EAM (force field) gives Al₃Co₄Ni in Cmmm a Voigt–Reuss–Hill shear modulus of 69.90 GPa, a VRH-averaged elastic modulus E of 179.3 GPa, a maximum phonon frequency at Γ (simulation cell) of 440.4 1/cm, a Poisson's ratio (Hill) of 0.282, a speed of sound (longitudinal, polycrystalline) of 5.763 km/s and a transverse sound velocity vt of the polycrystalline aggregate of 3.174 km/s. PET-OMAD-S (machine-learned potential) predicts that CScTeY in P6₃mc has a Voigt–Reuss–Hill shear modulus of 58.90 GPa, a VRH-averaged elastic modulus E of 146.5 GPa, a C11 of 159.4 GPa, a C12 of 52.83 GPa, a C13 of 66.36 GPa and a C33 of 169.7 GPa. PET-MAD-S 1.6 (machine-learned potential) gives N₂TaY in Pnma a Voigt–Reuss–Hill shear modulus of 134.1 GPa, a VRH-averaged elastic modulus E of 330.1 GPa, a Poisson's ratio (Hill) of 0.231, a speed of sound (longitudinal, polycrystalline) of 6.232 km/s, a transverse sound velocity vt of the polycrystalline aggregate of 3.686 km/s and a Debye temperature ΘD from the average sound velocity of 523.4 K. PET-OMat-S (machine-learned potential) gives AgHf₂Zn₂ in P4/mbm a Voigt–Reuss–Hill shear modulus of 57.31 GPa, a VRH-averaged elastic modulus E of 146.1 GPa, a C11 of 176.0 GPa, a C12 of 91.02 GPa, a C13 of 73.38 GPa and a C33 of 152.8 GPa. PET-MAD-S 1.6 (machine-learned potential) predicts that IrPt3Sb8 in R-3 has a Voigt–Reuss–Hill shear modulus of 56.74 GPa, a VRH-averaged elastic modulus E of 145.1 GPa, a C11 of 182.3 GPa, a C12 of 70.13 GPa, a C13 of 74.98 GPa and a C33 of 178.1 GPa. DFT-PBEsol gives NaAgF2 in C2/m a Voigt–Reuss–Hill shear modulus of 8.29 GPa, a VRH-averaged elastic modulus E of 23.23 GPa, a Poisson's ratio (Hill) of 0.401, a speed of sound (longitudinal, polycrystalline) of 3.285 km/s and a transverse sound velocity vt of the polycrystalline aggregate of 1.334 km/s. PET-OMat-S (machine-learned potential) predicts that Ti2TaRu3 in Cmmm has a Voigt–Reuss–Hill shear modulus of 92.75 GPa, a VRH-averaged elastic modulus E of 243.8 GPa, a Poisson's ratio (Hill) of 0.314, a speed of sound (longitudinal, polycrystalline) of 5.672 km/s, a transverse sound velocity vt of the polycrystalline aggregate of 2.953 km/s and a Debye temperature ΘD from the average sound velocity of 398.1 K. EAM (force field) predicts that ordered Zr₀.₅Ti₀.₅Fe in P4/mmm has a Voigt–Reuss–Hill shear modulus of 54.94 GPa, a VRH-averaged elastic modulus E of 145.8 GPa, a C11 of 182.1 GPa, a C12 of 124.1 GPa, a C13 of 121.8 GPa and a C33 of 164.4 GPa. PET-OMAD-S (machine-learned potential) predicts that Cu₄Si in I4/m has a Voigt–Reuss–Hill shear modulus of 45.11 GPa, a VRH-averaged elastic modulus E of 122.8 GPa, a C11 of 202.2 GPa, a C12 of 119.5 GPa, a C13 of 129.0 GPa and a C33 of 173.2 GPa. MACE-MPA-0 (machine-learned potential) predicts that MnNi₉Pt₂ in P3̄m1 has a Voigt–Reuss–Hill shear modulus of 93.32 GPa, a VRH-averaged elastic modulus E of 243.1 GPa, a C11 of 358.7 GPa, a C12 of 147.5 GPa, a C13 of 118.6 GPa and a C33 of 357.6 GPa. PET-OMat-S (machine-learned potential) predicts that AuLuPd₃ in Cm has a Voigt–Reuss–Hill shear modulus of 40.00 GPa, a VRH-averaged elastic modulus E of 108.9 GPa, a maximum phonon frequency at Γ (simulation cell) of 153.0 1/cm, an E_mix (ref. LuPd₄ and LuAu₄, both I4/m) of -18.70 meV atom⁻¹, a Poisson's ratio (Hill) of 0.362 and a speed of sound (longitudinal, polycrystalline) of 3.734 km/s. PET-OMAD-S (machine-learned potential) gives RbSbSr in P4/nmm a Voigt–Reuss–Hill shear modulus of 6.73 GPa, a VRH-averaged elastic modulus E of 17.71 GPa, a C11 of 29.60 GPa, a C12 of 3.67 GPa, a C13 of 12.93 GPa and a C33 of 26.65 GPa. PET-OMat-S (machine-learned potential) gives NbSbZr in Fmmm a Voigt–Reuss–Hill shear modulus of 38.11 GPa, a VRH-averaged elastic modulus E of 103.6 GPa, a Poisson's ratio (Hill) of 0.359, a speed of sound (longitudinal, polycrystalline) of 4.677 km/s, a transverse sound velocity vt of the polycrystalline aggregate of 2.193 km/s and a Debye temperature ΘD from the average sound velocity of 264.9 K. PET-OMAD-S (machine-learned potential) gives AgLa₂Sc in P4mm a Voigt–Reuss–Hill shear modulus of 9.74 GPa, a VRH-averaged elastic modulus E of 26.98 GPa, a C11 of 52.04 GPa, a C12 of 30.68 GPa, a C13 of 33.86 GPa and a C33 of 52.60 GPa. MACE-MPA-0 (machine-learned potential) predicts that Ti5PtZn2 in I4/mmm has a Voigt–Reuss–Hill shear modulus of 24.64 GPa, a VRH-averaged elastic modulus E of 69.41 GPa, a Poisson's ratio (Hill) of 0.408, a speed of sound (longitudinal, polycrystalline) of 4.645 km/s, a transverse sound velocity vt of the polycrystalline aggregate of 1.828 km/s and a Debye temperature ΘD from the average sound velocity of 245.3 K. PET-MAD-S 1.6 (machine-learned potential) gives Cl₂Fr₄O in I4/mmm a Voigt–Reuss–Hill shear modulus of 7.02 GPa, a VRH-averaged elastic modulus E of 18.80 GPa, a C11 of 37.94 GPa, a C12 of 7.42 GPa, a C13 of 13.94 GPa and a C33 of 28.19 GPa. MACE-MPA-0 (machine-learned potential) predicts that Hf₄MoPd in P4/mmm has a Voigt–Reuss–Hill shear modulus of 41.41 GPa, a VRH-averaged elastic modulus E of 112.5 GPa, a C11 of 177.6 GPa, a C12 of 93.85 GPa, a C13 of 116.1 GPa and a C33 of 192.3 GPa. SevenNet-l3i5 (machine-learned potential) predicts that Mg₂O₇Zn₅ in R3̄m has a Voigt–Reuss–Hill shear modulus of 64.60 GPa, a VRH-averaged elastic modulus E of 171.5 GPa, a C11 of 268.0 GPa, a C12 of 120.2 GPa, a C13 of 107.7 GPa and a C33 of 279.2 GPa. PET-OMat-S (machine-learned potential) predicts that CoPdPt₂ in R3̄m has a Voigt–Reuss–Hill shear modulus of 74.07 GPa, a VRH-averaged elastic modulus E of 197.6 GPa, a C11 of 335.7 GPa, a C12 of 150.4 GPa, a C13 of 123.5 GPa and a C33 of 319.6 GPa. DFT-PBEsol predicts that half-Heusler TiPtGe in F-43m has a Voigt–Reuss–Hill shear modulus of 64.36 GPa, a VRH-averaged elastic modulus E of 171.2 GPa, a C11 of 223.6 GPa, a C12 of 139.3 GPa, a C44 of 85.49 GPa and a Poisson's ratio (Hill) of 0.330. MACE-MPA-0 (machine-learned potential) gives NiTaTi₂ in P4/mmm (remark: doubtful: it relaxed to a cell whose proportions differ from the given one's by over 8%) a Voigt–Reuss–Hill shear modulus of 36.46 GPa, a VRH-averaged elastic modulus E of 101.3 GPa, a C11 of 193.7 GPa, a C12 of 133.9 GPa, a C13 of 135.6 GPa and a C33 of 179.6 GPa. MACE-MPA-0 (machine-learned potential) predicts that O₄SbTl in Cmmm has a Voigt–Reuss–Hill shear modulus of 49.37 GPa, a VRH-averaged elastic modulus E of 130.0 GPa, a Poisson's ratio (Hill) of 0.316, a speed of sound (longitudinal, polycrystalline) of 4.855 km/s, a transverse sound velocity vt of the polycrystalline aggregate of 2.516 km/s and a Debye temperature ΘD from the average sound velocity of 349.2 K. DFT-PBEsol gives O₅SSn in C2/c a Voigt–Reuss–Hill shear modulus of 30.79 GPa, a VRH-averaged elastic modulus E of 79.13 GPa, a Poisson's ratio (Hill) of 0.285, a speed of sound (longitudinal, polycrystalline) of 4.978 km/s, a transverse sound velocity vt of the polycrystalline aggregate of 2.730 km/s and a Debye temperature ΘD from the average sound velocity of 382.9 K. PET-OMat-S (machine-learned potential) gives GeNiZr in P4/nmm a Voigt–Reuss–Hill shear modulus of 76.94 GPa, a VRH-averaged elastic modulus E of 196.1 GPa, a C11 of 215.7 GPa, a C12 of 85.03 GPa, a C13 of 116.7 GPa and a C33 of 243.4 GPa. DFT-PBEsol gives AlGa₂Li₃O₆ in Cm a Voigt–Reuss–Hill shear modulus of 40.93 GPa, a VRH-averaged elastic modulus E of 106.3 GPa, a maximum phonon frequency at Γ (simulation cell) of 855.5 1/cm, an E_mix (ref. LiAlO₂ and LiGaO₂, both R3m) of -1.609 meV atom⁻¹, a Poisson's ratio (Hill) of 0.298 and a speed of sound (longitudinal, polycrystalline) of 6.192 km/s. Stillinger-Weber (force field) gives HgZn4S3Te2 in R3m a Voigt–Reuss–Hill shear modulus of 33.76 GPa, a VRH-averaged elastic modulus E of 89.94 GPa, a C11 of 156.6 GPa, a C12 of 79.46 GPa, a C13 of 56.06 GPa and a C33 of 120.2 GPa. MACE-MPA-0+D3(BJ) (machine-learned potential) gives Ba₂N₃P in P1̄ a Voigt–Reuss–Hill shear modulus of 28.49 GPa, a VRH-averaged elastic modulus E of 76.06 GPa, a Poisson's ratio (Hill) of 0.335, a speed of sound (longitudinal, polycrystalline) of 4.503 km/s, a transverse sound velocity vt of the polycrystalline aggregate of 2.244 km/s and a Debye temperature ΘD from the average sound velocity of 291.5 K. SevenNet-l3i5 (machine-learned potential) gives CoCrP₂ in P2₁/m a Voigt–Reuss–Hill shear modulus of 82.04 GPa, a VRH-averaged elastic modulus E of 214.3 GPa and a Poisson's ratio (Hill) of 0.306. SevenNet-l3i5 (machine-learned potential) gives BeAg2SiTe4 in I-4 a Voigt–Reuss–Hill shear modulus of 14.15 GPa, a VRH-averaged elastic modulus E of 38.24 GPa, a C11 of 57.10 GPa, a C12 of 34.50 GPa, a C13 of 36.97 GPa and a C33 of 54.03 GPa. MEAM (force field) gives CoFe₁₄Ni in I4/mmm a Voigt–Reuss–Hill shear modulus of 80.15 GPa, a VRH-averaged elastic modulus E of 209.3 GPa, a maximum phonon frequency at Γ (simulation cell) of 287.5 1/cm and a Poisson's ratio (Hill) of 0.306. MACE-MPA-0 (machine-learned potential) predicts that ordered Sr₂NiPt₃Si₃.₅Ge₀.₅ in I4̄2m has a Voigt–Reuss–Hill shear modulus of 37.56 GPa, a VRH-averaged elastic modulus E of 100.4 GPa, a maximum phonon frequency at Γ (simulation cell) of 305.7 1/cm, an E_mix (ref. Sr₂NiPt₃Si₄ and Sr₂NiPt₃Ge₄, both P4̄m2) of 0.381 meV atom⁻¹, a Poisson's ratio (Hill) of 0.336 and a speed of sound (longitudinal, polycrystalline) of 4.204 km/s. EAM (force field) predicts that TiPt2Cu in I4/mmm has a Voigt–Reuss–Hill shear modulus of 58.80 GPa, a VRH-averaged elastic modulus E of 161.2 GPa, a C11 of 244.9 GPa, a C12 of 184.4 GPa, a C13 of 186.4 GPa and a C33 of 264.6 GPa.